{"formula": "praseodymium cuprate", "sg": "I4/mmm", "xc": "rSCAN", "magnetic moment [μ_B/atom]": 0.50}